Calculated properties

Crystal & Symmetry & Functional & Remark & Result \\
\hline
Hg2Ge2AsP3 & C2, No. 5 & Boltzmann equation in r2SCAN & without scattering by electrons & highest-to-lowest directional ratio of lattice thermal conductivity κ_l at 300 K obtained by solving the BTE with r2SCAN force constants 1.13; smallest principal value of the lattice thermal conductivity tensor at 300 K from the Boltzmann transport equation with r²SCAN 1.77 W/(m K); Tr(κ_L)/3 at 300 K from DFT (r2SCAN) and the Boltzmann transport equation 1.88 W/(m K) \\
defect chalcopyrite CoGa2S4 & - & Boltzmann equation in r2SCAN & without scattering by spins & highest-to-lowest directional ratio of lattice thermal conductivity κ_l at 300 K obtained by solving the BTE with r2SCAN force constants 1.30; smallest principal value of the lattice thermal conductivity tensor at 300 K from the Boltzmann transport equation with r²SCAN 15.35 W/(m K); directionally averaged lattice contribution to the thermal conductivity at 300 K (DFT, r2SCAN) 16.87 W/(m K) \\
MgCo2O4 & P4122 & Boltzmann equation in r2SCAN & without scattering by spins & highest-to-lowest directional ratio of lattice thermal conductivity κ_l at 300 K obtained by solving the BTE with r2SCAN force constants 1.05; smallest principal value of the lattice thermal conductivity tensor at 300 K from the Boltzmann transport equation with r²SCAN 30.49 W/(m K); Tr(κ_L)/3 at 300 K from DFT (r2SCAN) and the Boltzmann transport equation 31.03 W/(m K) \\
monoclinic GdNbO4 & - & Boltzmann equation in r2SCAN & without scattering by spins & highest-to-lowest directional ratio of lattice thermal conductivity κ_l at 300 K obtained by solving the BTE with r2SCAN force constants 1.34; smallest principal value of the lattice thermal conductivity tensor at 300 K from the Boltzmann transport equation with r²SCAN 3.85 W/(m K); directionally averaged lattice contribution to the thermal conductivity at 300 K (DFT, r2SCAN) 4.63 W/(m K) \\
CoBO3 & Ama2, No. 40 & Boltzmann equation in r2SCAN & without scattering by spins & highest-to-lowest directional ratio of lattice thermal conductivity κ_l at 300 K obtained by solving the BTE with r2SCAN force constants 2.79; lowest directional κ_L at 300 K (r2SCAN) 16.8 W/(m K); Tr(κ_L)/3 at 300 K from DFT (r2SCAN) and the Boltzmann transport equation 28.67 W/(m K) \\
barium lanthanum cobalt sulfide (BaLa2CoS5) & I4/mcm, No. 140 & Boltzmann equation in r2SCAN & without scattering by spins & highest-to-lowest directional ratio of lattice thermal conductivity κ_l at 300 K obtained by solving the BTE with r2SCAN force constants 1.01; smallest principal value of the lattice thermal conductivity tensor at 300 K from the Boltzmann transport equation with r²SCAN 1.52 W/(m K); directionally averaged lattice contribution to the thermal conductivity at 300 K (DFT, r2SCAN) 1.5 W/(m K) \\